Calculated properties

Crystal & Space group & Case & Functional & Remark & Result & measured \\
\hline
gas-phase dissociative electron attachment e⁻ + GeMe3(OCH2CF3) → GeMe2(OCH2CF3) + CH3⁻ & - & - & B2GP-PLYP-D3(BJ)//ωB97X-D3(BJ) & not checked against measurements & thermodynamic threshold energy at 0 K 3.44 eV & - \\
cubic cobalt disilicide & Fm$\bar{3}$m & Ti$_{\mathrm{Si}}$ center & PBEsol + defect scattering theory & not checked against measurements & residual resistivity per atomic percent in the dilute limit 9.41 μΩ cm per at.% & - \\
dissociation of an isolated IrO$_{2}$F molecule into IrOF and O⁻ upon capture of a free electron & - & - & CCSD(T)//ωB97X-D3(BJ) & not checked against measurements; some of this molecule's thresholds have a large triples correction & thermodynamic threshold energy at 0 K 2.89 eV & - \\
NaTl-type ZnLi & Fd$\bar{3}$m & - & RPBE & - & cell parameter a 6.2665 Å & a = 6.222 Å (NaTl type (B32)) \\
amorphous In-Zn-O with In:Zn = 1:3 & - & In atom (bonded to 5 O; 2.03 Å from the defect) at an O vacancy (charge +2; the missing O was bonded to 3 In and 1 Zn; nearest metals In at 2.0 Å, In at 2.2 Å, In at 2.6 Å, Zn at 2.8 Å and Zn at 2.9 Å) & HSE06 on r²SCAN geometries & such values missed their lab check, which had only other elements; a learned potential made the glass; includes a lasting rearrangement of the glass & C_Q(¹¹⁵In) -334 MHz & - \\
atomic F adsorbed on Ru(0001) precovered with 7.9 O per nm² & - & 1.02 nm² cell & r²SCAN+rVV10//rev-vdW-DF2 & the same calculation in rev-vdW-DF2 missed its lab check on clean surfaces & binding energy to the surface (negative if bound) -3.64 eV; adsorption energy relative to that on the clean surface (positive = destabilized) 0.58 eV & - \\
gaseous SbI2 & - & name: antimony diiodide & ωB97M-V//ωB97X-D3(BJ) & not checked against measurements & IP_vert 7.89 eV; adiabatic ionization energy 7.89 eV & - \\
amorphous InGaZnO_x (In/Ga/Zn molar ratio 1/1/2) & - & O atom (bonded to 3 In and 1 Zn; 3.89 Å from the defect) at interstitial H (charge -1; as a hydroxyl; nearest metals Zn at 2.3 Å, Zn at 2.4 Å, In at 2.5 Å, Zn at 2.8 Å and Zn at 3.1 Å) & r²SCAN & such values missed their lab check; a learned potential made the glass; metals trap two of the electrons, and in HSE06 such forms are almost never as stable as charge +1 & ¹⁷O quadrupole coupling constant (C_Q) -2.83 MHz; η$_{Q}$ 0.36 & - \\
gallium arsenide & - & Zn$_{\mathrm{Ga}}$ center, q = -1, n$_{def}$ = 1 × 10²⁰ cm⁻³, no scattering by free carriers & PBEsol (partly with r²SCAN force constants) + T-matrix and Boltzmann transport & the same calculation in r2SCAN missed its lab check on dopants that give free carriers; the defect's scattering is probably a little low; the change in the bonds probably reaches beyond the atoms calculated & average phonon-defect scattering rate at 0.5 THz 0.0037 ns⁻¹; average phonon-defect scattering rate at 1 THz 0.076 ns⁻¹; average phonon-defect scattering rate at 1.5 THz 1.0 ns⁻¹; average phonon-defect scattering rate at 2 THz 7.3 ns⁻¹; average phonon-defect scattering rate at 3 THz 15 ns⁻¹; average phonon-defect scattering rate at 4 THz 0.58 ns⁻¹ & - \\
amorphous InGaZnO_x (In/Ga/Zn molar ratio 1/4/1) & - & Ga atom (bonded to 5 O at 1.85 to 2.12 Å), non-defective cell, melt-quench realization 2 & LAK on r²SCAN geometries & such values missed their lab check; a learned potential made the glass & NQCC C_Q for Ga-71 11.0 MHz & - \\
SiCl$_{2}$OC(CH$_{3}$)(CHC(CH$_{3}$)(O))* on mixed Ni/Si-terminated NiSi(111) & - & - & r²SCAN+rVV10//rev-vdW-DF2 & the same calculation in rev-vdW-DF2 missed its lab check; the surface itself rearranges & formation energy relative to CH$_{4}$(g), H$_{2}$O(g), SiH$_{4}$(g), HCl(g) and H$_{2}$(g) 0.51 eV & - \\
AlMe2Cl adsorbed on hydroxylated monoclinic HfO2(001), with 7.6 bridging OH per nm² & - & coverage 0.95 × 10¹⁴ cm⁻², molecular state & r²SCAN+rVV10 & - & shortest bond length between an Cl atom of the adsorbate and an Hf atom of the surface 2.76 Å; shortest bond length between an Al atom of the adsorbate and an O atom of the surface 1.82 Å; largest change in Al-Cl bond length on adsorption 0.153 Å; largest change in Al-C bond length on adsorption 0.040 Å & - \\
SiO$_{2}$/Si(110) stack & - & O atom (bonded to 2 Si at 1.62 to 1.64 Å with an angle of 127°; 2.3 Å from the defect's centre; 2.3 Å into the amorphous SiO2 from the interface) at an O vacancy (charge 0; 0.6 Å into the amorphous SiO2 from the interface) in a stack & PBEsol ΔSCF on HSE06 geometries & atoms' shifts narrowly missed their lab check; one small model of the interface & ΔBE (O 1s, same atom, with defect minus without) -0.20 eV; O 1s initial-state shift referenced to the same atom without the defect 0.16 eV; final-state (screening) contribution to the O 1s binding energy shift relative to the same atom in the defect-free structure -0.36 eV & - \\
amorphous HfSiO4 & - & reaction Hf-O + NH3 → Hf-NH2 + H-O of one molecule with one Hf-O bond, mean over 3 typical bonds & rev-vdW-DF2 on r²SCAN+rVV10 geometries & the same calculation in r2SCAN+rVV10 missed its lab check on reaction energies; a learned potential made the glass; the search is unsure in glasses with a metal; at some sites the attacked bond doesn't fully break & energy change on reaction, starting from the free gas and the gas-free glass (negative when favoured) 0.95 eV & - \\
Ru2Si & Pnma & free-standing 0.45 nm diameter [001] nanowire, 9 atoms per repeat, as Ru6Si3 & PBEsol on rescaled r²SCAN geometries & not checked against measurements; partly reconstructed from the ideal cut & formation energy per atom relative to the parent bulk crystal at 0 K 2.084 eV atom⁻¹; energy relative to bulk, normalised to the nominal surface area (T = 0 K) 2.90 J/m² & - \\
2H-MoS2 & P63/mmc & Pb on Mo's site, in the growth that favours it most, with chemical potentials relative to the elements of -1.34 eV for Pb and -2.97 eV for Mo & r²SCAN+rVV10 with HSE06 band edges & not checked against measurements & formation energy at the VBM for charge state +1 5.15 eV; formation energy at the VBM for charge state 0 5.09 eV; formation energy at the VBM for charge state -1 5.55 eV; formation energy at the VBM for charge state -2 6.51 eV; formation energy (E$_{F}$ = E$_{g}$/2) 4.81 eV & - \\